Simulation summary

With HISS, we obtain for Cl_O in low-density a-InGaZnO₄ (4.75 g/cm³) (O site with d(O–Ga) = 1.88 Å, d(O–In) = 2.10, 2.22 Å and d(O–Zn) = 2.48 Å in the defect-free cell, ε_F at CBM, μ = ½E(Cl₂) and ½E(O₂)) (remark: a learned potential made the glass; not checked against measurements; one site in one model; may include the glass's own relaxation; includes a lasting rearrangement of the glass) a charged-state formation energy (q = -1) of 1.91 eV.

Calculations on the gas-phase ligand exchange Mo(CH2CHCH2)Cp(CO)2 + SiH2Cl2 → MoCpCl(CO)2 + SiH2ClCH2CHCH2 with transition-state theory with Eckart tunneling on PW6B95-D3(BJ)//ωB97X-D3(BJ) (remark: not checked against measurements; part of the path wasn't followed, so the barrier may be higher) yield a log₁₀ of the rate coefficient in cm³ molecule⁻¹ s⁻¹ at 100 °C in the high-pressure limit of -36.2, a log₁₀ of the rate coefficient in cm³ molecule⁻¹ s⁻¹ at 200 °C in the high-pressure limit of -31.8, a log₁₀ of the rate coefficient in cm³ molecule⁻¹ s⁻¹ at 300 °C in the high-pressure limit of -28.9 and a log₁₀ of the rate coefficient in cm³ molecule⁻¹ s⁻¹ at 400 °C in the high-pressure limit of -26.9.

Calculations on isolated Li atom on substrate-free 1T-ZrS₂ single layer with a cross-layer S vacancy pair on nearest-neighbour top and bottom sites with HSE06+rVV10 on r2SCAN+rVV10 geometries (remark: the same calculation in r2SCAN+rVV10 missed its lab check; the empty opening is metastable; a site away from the opening is lower) yield an E_bind at the most favourable binding site, free-atom reference, positive when bound of 2.77 eV and an energy at the most stable site relative to an adatom on the pristine sheet of 0.18 eV.

Calculations on the gas-phase reaction HfCp2Cl2 + SiH3OH → Hf(OSiH3)CpCl2 + CpH (second reactant: a molecular model of a lone silanol, in its smallest model; surface modeled: silica) with ωB97X-D3(BJ) yield a molar reaction entropy Δ_rS at T = 298 K and p = 1 bar of 34.5 J/(mol K) and a ΔZPVE from reactants to products of -4.3 kJ/mol.

With ωB97M-V/SMD//B3LYP-D4 with no outer waters, we obtain for the [Fe(NH₃)₅(H₂O)]2+ cation in aqueous media (octahedron, 2S+1 = 5) a lowest Wiberg bond order from Fe to ammonia of 0.18, a highest Wiberg bond order from Fe to ammonia of 0.19 and a Fe–OH₂ bond order (Wiberg) of 0.11.

Calculations on B-doped wurtzite AlN with B on 8.33% of cation sites ((0001) layer biaxially strained by +2%, one Al₄₄B₄N₄₈ quasirandom cell, no configurational averaging) with LDA (remark: not checked against measurements) yield a √(C_33^D/ρ) of 10.64 km/s.

Calculations on gaseous ZnEtPh⁺ (doublet, cation of: ethyl(phenyl)zinc) with ωB97X-D3(BJ) yield a zero-point energy of 4.170 eV.

Calculations on the gas-phase reaction Ni(PF3)2 → Ni(PF3) + PF3 with a collision-limit estimate on ωB97M(2)//PBE0-D3(BJ) (remark: not checked against measurements) yield a common logarithm of an upper bound on the high-pressure-limit rate constant in s⁻¹ at 200 °C of -2.0, a common logarithm of an upper bound on the high-pressure-limit rate constant in s⁻¹ at 300 °C of 1.5 and a common logarithm of an upper bound on the high-pressure-limit rate constant in s⁻¹ at 400 °C of 3.9.

Calculations on a surface Hf atom (bonded to 3 O and 3 F, and to N of the adsorbate; 2.2 Å below the adsorbate-free surface's top heavy atom) beside intact adsorbed aniline on surface-fluorinated (1̄11)-oriented monoclinic HfO₂ (fluorine areal density 18.3 nm⁻²) (surface coverage 0.76 nm⁻²) with r2SCAN ΔSCF on r2SCAN+rVV10 geometries (remark: its lab check passed, but had no case like this; the surface is metastable, as it has a lower form; its calibration, in a metal, may not carry over; a bond of the surface opens; less sure, as electrons probably drifted into a level that the hole pulls down; less sure for a transition metal in a compound) yield a Hf 4f7/2 core-level binding energy (CLBE, from the surface's pre-adsorption vacuum level, aligned to one measured peak) of 24.41 eV.

With PBE0-D3(BJ) on r2SCAN+rVV10 geometries, we obtain for the reaction Si-OH + H2 → Si-H + H2O of one molecule with one Si-OH bond in a-SiO₂ (1 OH per 6 Si, Si₃₆O₇₅H₆ supercell) (attack at Si with 4 O nearest neighbors, breaking a typical 1.62 Å bond to O, which has 1 H and 1 Si as neighbors and a bond angle of 116°) (remark: the glass is a bond-switching model) a calculated E_g (Γ point, unreacted cell without the molecule) of 8.18 eV, a calculated zone-center band gap of the supercell with the intact molecule next to the reaction site of 8.16 eV, a calculated gamma-point energy gap of the simulation cell at the TS geometry of 7.61 eV and a calculated Γ-point electronic gap of the cell in the reaction's final state of 8.35 eV.

With r2SCAN+rVV10, we obtain for Mg/Si co-substituted wurtzite GaN with cation-site fractions of 25% Mg and 25% Si (σ = 0, monodomain, single SQS configuration, Ga₂₄Mg₁₂Si₁₂N₄₈) (remark: not checked against measurements) a C11 of 335 GPa, a C12 of 128 GPa, a C13 of 100 GPa, a C33 of 348 GPa and a C44 of 96 GPa.

Calculations on the fourth transition state in the aqueous cleavage of the Si-C bond of Si(OH)F2-CH2SiH3 (a cluster model of SiC or SiCO) by HF2⁻ (3 further explicit waters, etchant at 1 mol/L, associative path; at this point: Si-C breaks and H transfer) with B3LYP-D4/C-PCM yield a Si–C(leaving group) distance of 2.181 angstrom and an absolute value of the imaginary frequency of 1474 cm⁻¹.

Calculations on a surface O atom (bonded to 2 Ru, and to Si of the adsorbate; 0.5 Å above the adsorbate-free surface's top heavy atom) beside reacted SiMe2Cl2 (split into C2H6ClSi (on O and Ru) and Cl (on Ru)) on Ru(0001), with a quarter layer of O in hcp hollows (2×2) (coverage 0.99 per nm²) with PBEsol ΔSCF on r2SCAN+rVV10 geometries (remark: its lab check passed, but had no case like this; other products may be lower) yield a binding energy of the O 1s photoemission line (zero at the Fermi level, calibrated using one measured line) of 530.78 eV.

Calculations on Ni₂ScAl (Fm3̄m) with PBEsol (remark: not checked against measurements) yield a Sharvin conductance per unit area through the (001) plane of 0.713 ×10¹⁵ S/m², a Sharvin conductance per unit area through the (110) plane of 0.849 ×10¹⁵ S/m², a Sharvin conductance per unit area through the (111) plane of 0.935 ×10¹⁵ S/m² and an average Sharvin conductance per unit area over all plane orientations of 0.846 ×10¹⁵ S/m².

With ωB97M-V//PBE0-D3(BJ), we obtain for the gas-phase reaction SnCl(OH)3 → Sn(OH)3 + Cl a bond dissociation enthalpy (BDE) at 298 K of 366.2 kJ/mol, a Gibbs free energy of reaction at 298 K and 1 bar of 327 kJ/mol, a Gibbs free energy of reaction at 500 K and 1 bar of 302 kJ/mol and a Gibbs free energy of reaction at 700 K and 1 bar of 276 kJ/mol.

With rev-vdW-DF2//r2SCAN+rVV10, we obtain for the reaction BH3(g) → BH2* + H* (dissociative adsorption) at the two atoms of one dimer (bare Si and bare Si) on adsorbate-free Si(001)-2×1 with one P atom on the nearest crystallographically similar top site not bonded to the site (2.36 nm² simulation cell) (remark: r2SCAN+rVV10 missed its lab check on barriers) a barrier height referenced to the adsorbed state of 0.06 eV, a transition state energy with respect to the isolated reactants of -1.93 eV and a reverse barrier of 0.05 eV.